Relaxed structures from a DFT study of one Ca atom on free-standing monolayer 1T-HfSe2 with one Se vacancy in the upper face

They can include metastable forms and reference structures, such as a clean host or a free molecule. Learned potentials proposed many of the starting structures, and made any amorphous part.

A slab (CaHf16Se31), relaxed in r2SCAN+rVV10:
48
Lattice="15.019 0 0 -7.5095 13.0068 0 0 0 17" pbc="T T F"
Se -0.017 2.229 6.417
Se -5.636 11.855 6.459
Se 5.604 11.856 6.462
Se 3.883 2.247 6.553
Se 11.104 2.247 6.555
Se -1.95 5.419 6.631
Se 1.918 5.42 6.629
Se 7.494 8.55 6.636
Se -1.878 11.955 6.644
Se 1.847 11.954 6.647
Se 5.66 5.413 6.728
Se 9.325 5.413 6.728
Se -3.803 8.612 6.662
Se 3.772 8.613 6.664
Se -0.015 8.66 6.655
Se 7.493 2.187 6.75
Hf 1.951 1.093 7.75
Hf 13.037 1.093 7.753
Hf 7.495 10.73 7.946
Hf -0.016 4.373 8.081
Hf -3.737 10.803 8.139
Hf 3.707 10.802 8.142
Hf 3.785 4.35 8.241
Hf 11.199 4.352 8.241
Hf -1.889 7.577 8.206
Hf 1.858 7.576 8.208
Hf -0.015 10.819 8.196
Hf 5.636 1.081 8.266
Hf 9.35 1.081 8.267
Hf 5.604 7.554 8.3
Hf 9.385 7.554 8.3
Hf 7.492 4.338 8.381
Se 3.525 0.01 9.629
Se 11.461 0.011 9.631
Se 1.785 3.077 9.653
Se 13.202 3.079 9.654
Se -0.017 6.436 9.739
Se 5.692 9.88 9.701
Se 9.295 9.879 9.7
Se -3.737 6.492 9.822
Se 3.706 6.492 9.823
Se -1.919 9.762 9.76
Se 1.886 9.762 9.763
Se -0.016 12.978 9.812
Se 5.564 3.21 9.866
Se 9.422 3.211 9.865
Se 7.493 6.523 9.884
Ca -0.016 1.065 10.583

A slab (CaHf16Se31), relaxed in r2SCAN+rVV10:
48
Lattice="15.019 0 0 -7.5095 13.0068 0 0 0 17" pbc="T T F"
Se 3.914 2.256 6.109
Se 11.101 2.255 6.11
Se 7.507 8.496 6.122
Se 7.508 2.156 6.24
Se -3.753 8.674 6.246
Se -0.002 8.678 6.248
Se 3.748 8.674 6.247
Se -1.837 11.942 6.228
Se 1.833 11.942 6.229
Se -0.003 2.082 6.302
Se -1.895 5.429 6.254
Se 1.891 5.429 6.254
Se 5.653 5.399 6.252
Se 9.362 5.398 6.252
Se -5.694 11.937 6.324
Se 5.688 11.938 6.323
Hf 7.506 10.525 7.544
Hf 2.164 1.259 7.559
Hf 12.85 1.258 7.56
Hf 7.507 4.25 7.838
Hf -0.002 4.363 7.782
Hf 3.79 4.403 7.845
Hf 11.225 4.404 7.846
Hf 5.549 7.507 7.786
Hf 9.465 7.507 7.786
Hf -1.86 7.594 7.81
Hf 1.855 7.594 7.811
Hf -0.002 10.827 7.828
Hf -3.644 10.867 7.758
Hf 3.639 10.866 7.759
Hf 5.706 1.082 7.865
Hf 9.309 1.082 7.866
Se 3.679 0.033 9.307
Se 11.334 0.033 9.308
Se 1.873 3.176 9.306
Se 13.142 3.176 9.307
Se -5.639 9.844 9.342
Se 5.633 9.844 9.342
Se 5.628 3.252 9.412
Se 9.387 3.253 9.413
Se 7.507 6.439 9.41
Se -3.76 6.519 9.445
Se -0.003 6.479 9.386
Se 3.755 6.518 9.445
Se -1.897 9.762 9.396
Se 1.892 9.762 9.396
Se -0.003 12.997 9.459
Ca 7.507 8.663 10.891

A slab (CaHf16Se31), relaxed in r2SCAN+rVV10:
48
Lattice="15.019 0 0 -7.5095 13.0068 0 0 0 17" pbc="T T F"
Se -5.591 11.9 6.417
Se -0.064 2.219 6.46
Se 5.556 11.953 6.459
Se 11.149 2.235 6.638
Se 3.884 2.259 6.553
Se 1.899 5.423 6.643
Se 7.495 8.513 6.553
Se -3.795 8.629 6.632
Se 3.763 8.65 6.645
Se -1.861 11.98 6.631
Se 7.515 2.217 6.729
Se -1.956 5.428 6.663
Se 5.639 5.416 6.748
Se 9.348 5.39 6.728
Se -0.021 8.684 6.656
Se 1.831 11.987 6.663
Hf 1.918 1.164 7.752
Hf 7.461 10.763 7.751
Hf 13.038 1.144 7.948
Hf -0.027 4.389 8.141
Hf -3.734 10.826 8.08
Hf 3.696 10.835 8.14
Hf 5.659 1.124 8.239
Hf 9.365 7.545 8.239
Hf -1.894 7.601 8.209
Hf 1.85 7.603 8.197
Hf -0.02 10.846 8.209
Hf 9.343 1.094 8.301
Hf 3.749 4.363 8.264
Hf 11.233 4.369 8.301
Hf 5.606 7.578 8.264
Hf 7.499 4.342 8.381
Se 1.77 3.069 9.631
Se 5.736 9.94 9.63
Se 3.554 0.027 9.652
Se 11.398 0.01 9.701
Se 13.2 3.13 9.703
Se -1.948 9.796 9.74
Se 9.263 9.916 9.653
Se -3.761 6.544 9.822
Se -0.019 6.484 9.762
Se 3.717 6.525 9.811
Se 1.885 9.781 9.763
Se -0.039 12.992 9.822
Se 5.559 3.234 9.864
Se 9.392 3.248 9.884
Se 7.488 6.575 9.863
Ca -6.601 12.482 10.583

A slab (CaHf16Se31), relaxed in r2SCAN+rVV10:
48
Lattice="15.019 0 0 -7.5095 13.0068 0 0 0 17" pbc="T T F"
Ca 7.509 10.845 6.073
Se 3.912 2.256 7.577
Se 11.103 2.255 7.576
Se 7.508 8.548 7.646
Se 7.507 2.182 7.742
Se -1.899 5.43 7.681
Se 1.895 5.429 7.682
Se 5.653 5.434 7.728
Se 9.362 5.434 7.727
Se -3.775 8.674 7.728
Se -0.002 8.672 7.689
Se 3.771 8.674 7.728
Se -1.886 11.926 7.731
Se 1.881 11.925 7.731
Se -0.002 2.074 7.761
Se -5.701 11.918 7.845
Se 5.696 11.917 7.844
Hf 2.16 1.31 9.058
Hf 12.855 1.31 9.057
Hf -0.002 4.384 9.216
Hf 5.704 1.087 9.325
Hf 9.311 1.087 9.324
Hf 3.799 4.432 9.306
Hf 11.216 4.431 9.305
Hf -1.864 7.577 9.254
Hf 1.859 7.577 9.255
Hf 7.507 10.469 9.341
Hf -3.669 10.79 9.33
Hf -0.002 10.829 9.26
Hf 3.665 10.791 9.33
Hf 7.507 4.36 9.352
Hf 5.554 7.521 9.362
Hf 9.46 7.52 9.363
Se 3.655 0.042 10.774
Se 11.359 0.042 10.773
Se 1.866 3.21 10.771
Se 13.148 3.21 10.77
Se -0.003 6.475 10.821
Se 5.618 3.259 10.867
Se 9.398 3.258 10.865
Se -3.709 6.512 10.926
Se 3.705 6.513 10.927
Se 7.508 6.514 10.878
Se -1.854 9.733 10.869
Se 1.85 9.733 10.869
Se -5.611 9.766 10.907
Se 5.607 9.767 10.907
Se -0.002 12.991 10.905

A slab (CaHf16Se31), relaxed in r2SCAN+rVV10:
48
Lattice="15.019 0 0 -7.5095 13.0068 0 0 0 17" pbc="T T F"
Ca 5.552 9.78 6.123
Se 3.913 2.264 7.543
Se 11.11 2.252 7.521
Se 7.54 8.473 7.505
Se -0.006 2.083 7.731
Se 7.502 2.181 7.682
Se -1.889 5.431 7.652
Se 1.883 5.432 7.672
Se 5.641 5.418 7.678
Se 9.363 5.407 7.653
Se 3.692 8.626 7.672
Se -3.762 8.671 7.66
Se 0 8.664 7.671
Se -1.876 11.935 7.679
Se 1.88 11.922 7.674
Se 5.699 11.968 7.715
Se -5.719 11.953 7.775
Hf 2.168 1.271 8.999
Hf 12.858 1.321 9.014
Hf 7.573 10.471 9.088
Hf -0.016 4.354 9.202
Hf 11.214 4.438 9.247
Hf -1.9 7.588 9.224
Hf -3.728 10.817 9.236
Hf -0.021 10.825 9.224
Hf 5.713 1.082 9.291
Hf 9.315 1.101 9.259
Hf 7.52 4.341 9.295
Hf 3.783 4.423 9.279
Hf 1.783 7.543 9.286
Hf 5.613 7.495 9.311
Hf 9.46 7.515 9.269
Hf 3.691 10.856 9.281
Se 3.685 0.047 10.735
Se 11.355 0.05 10.736
Se 1.87 3.185 10.738
Se 13.125 3.211 10.745
Se 5.686 9.798 10.741
Se 5.627 3.262 10.824
Se 9.398 3.255 10.818
Se -0.036 6.47 10.822
Se 7.524 6.509 10.822
Se -1.883 9.76 10.809
Se 1.884 9.755 10.813
Se 9.372 9.763 10.79
Se -3.731 6.512 10.877
Se 3.733 6.536 10.871
Se 0.017 12.996 10.857

A slab (CaHf16Se31), relaxed in r2SCAN+rVV10:
48
Lattice="15.019 0 0 -7.5095 13.0068 0 0 0 17" pbc="T T F"
Ca 15.016 0.001 6.115
Se 3.915 2.263 7.538
Se 11.1 2.263 7.538
Se 7.507 8.484 7.538
Se -0.002 2.166 7.718
Se 7.508 2.192 7.698
Se -1.889 5.425 7.672
Se 1.885 5.425 7.672
Se 5.65 5.409 7.697
Se 9.365 5.409 7.697
Se -3.758 8.662 7.672
Se -0.002 8.672 7.661
Se 3.754 8.662 7.672
Se -5.637 11.926 7.718
Se -1.871 11.93 7.672
Se 1.867 11.93 7.672
Se 5.633 11.926 7.718
Hf 2.21 1.278 9.033
Hf 12.805 1.278 9.034
Hf 7.507 10.453 9.033
Hf -1.877 7.59 9.219
Hf 1.872 7.59 9.219
Hf -0.002 10.837 9.219
Hf 5.724 1.077 9.286
Hf 9.291 1.077 9.286
Hf 7.507 4.337 9.337
Hf 3.792 4.423 9.286
Hf 11.222 4.423 9.287
Hf -0.002 4.473 9.264
Hf 5.576 7.511 9.286
Hf 9.439 7.511 9.286
Hf -3.639 10.772 9.264
Hf 3.635 10.772 9.264
Se 3.678 0.015 10.733
Se 11.337 0.015 10.734
Se 1.85 3.181 10.733
Se 13.165 3.182 10.734
Se 5.679 9.814 10.733
Se 9.335 9.814 10.733
Se 5.617 3.245 10.842
Se 9.398 3.245 10.842
Se -0.002 6.527 10.835
Se 7.507 6.52 10.842
Se -1.861 9.745 10.835
Se 1.856 9.745 10.835
Se -3.735 6.518 10.885
Se 3.73 6.517 10.885
Se -0.002 12.982 10.885
